First-principles data

Crystal	Space group	System	Method	Remark	ΔHf [eV atom⁻¹]
GeBiSbSe₄	-	atomically thin sheet	PET-OMAD-S (machine-learned potential)	-	-0.26
hexagonal Ba₂Cu₂PSb	P-6m2	-	PET-OMAD-S (machine-learned potential)	-	-0.68
tetragonal dysprosium cerium iron silicide (DyCeFe₂Si₂)	P4mm	-	DFT (PBEsol)	-	-0.68
cubic manganese cobalt nickel silicide (MnCoNiSi)	F-43m	-	SevenNet-l3i5 (machine-learned potential)	-	-0.40
monoclinic B₃Al₂Sb₅	C2	-	PBE+D3(BJ)	doubtful: it includes the strain energy of another functional's geometry	0.29
Al2PSb	P-4m2	-	r2SCAN+rVV10	-	-0.40
trigonal Hf₂Ta intermetallic	P-3m1	-	DFT (PBEsol)	-	0.17
tetragonal bismuth ruthenium aluminum oxide (Bi₂RuAlO₆)	P4/mmm	-	DFT-LDA	doubtful: it includes the strain energy of another functional's geometry	-1.69
tetragonal Hf₁₀NiBi₅ intermetallic	I422	-	DFT (PBE)	-	-0.14
orthorhombic Sc₂InBN₄	Cmmm	-	SevenNet-l3i5 (machine-learned potential)	-	-0.48
orthorhombic Mn₃Fe₂SiC	Cmcm	-	DFT (PBE)	-	-0.17
trigonal scandium lutetium oxide (ScLuO₃)	P3m1	-	revPBE	-	-3.44
K6RhCrF12	R-3m	-	rSCAN	doubtful: it includes the strain energy of another functional's geometry	-2.82
rhombohedral GeGaSbTe₄	R3m	-	rVV10	-	-0.03
orthorhombic sodium lithium sulfide (Na₂LiS₃)	Amm2	-	PET-MAD-S 1.6 (machine-learned potential)	-	-1.03
monoclinic gallium aluminum oxide (GaAlO₃)	Cm	-	LAK	doubtful: it includes the strain energy of another functional's geometry	-2.75
rhombohedral scandium indium aluminum oxide (ScInAl₂O₆)	R32	R32 ordering, 100% unlike pairs	DFT-LDA	doubtful: it includes the strain energy of another functional's geometry	-3.07
W2MoVS8	Pmm2	-	DFT (PBE)	doubtful: it includes the strain energy of another functional's geometry	-0.83
monoclinic AlGaSbAs	Cm	-	PBEsol+D3(BJ)	doubtful: it includes the strain energy of another functional's geometry	-0.14
monoclinic niobium chromium phosphide (NbCrP₈)	C2	-	DFT (PBEsol)	-	-0.38
orthorhombic ordered NiSi₀.₂₅Ge₀.₇₅	Pmn2₁	-	DFT-LDA	-	-0.43
monoclinic yttrium scandium aluminum nitride (Y₆ScAlN₈)	C2/m	-	DFT (PBEsol)	-	-1.74
Pt2Co2GeSi3	Pm	-	WC	-	-0.58
PbSiBi2	P3m1	-	LAK	doubtful: it includes the strain energy of another functional's geometry	0.50
Mg2InN	Cmcm	-	DFT (PBE)	-	-0.45
tetragonal Ba₂In₂O₅ (barium indium oxide)	I4/mmm	-	DFT (PBE)	-	-1.97
trigonal AlBP₂	P3m1	-	MACE-MPA-0 (machine-learned potential)	doubtful: it includes the strain energy of another functional's geometry	-0.03
trigonal Cd₄Hg₂SeTe₅	P3m1	-	DFT-LDA	doubtful: it includes the strain energy of another functional's geometry	-0.19
cubic TaO₂ (tantalum(IV) oxide)	Pa-3	-	SevenNet-l3i5 (machine-learned potential)	-	-2.35
monoclinic palladium nickel silicide (PdNi₃Si₄)	Pm	-	DFT (PBEsol)	-	-0.57
orthorhombic indium gallium antimonide (In₂GaSb₃)	C222₁	-	DFT-LDA	doubtful: it includes the strain energy of another functional's geometry	-0.07
Ga2TaNbO8	I-4m2	-	DFT-LDA	-	-2.69